Compound & Case & Functional & Remark & Effective correlation energy U [eV] \\
\hline
interstitial O in amorphous InGaZnO4 of low density (4.75 g/cm³) & at a site where it rests at charge 0 as a peroxide ion, with O bonded to Zn at 2.01 Å, In at 2.25 Å, and O bonded to Ga at 1.90 Å, In at 2.27 Å & DD-PBE0 & a learned potential made the glass; not checked against measurements, and a related check on crystals missed; a single hole may be bound too weakly; one site in one model; includes a lasting rearrangement of the glass; a lower form of another sort isn't counted & -0.75 \\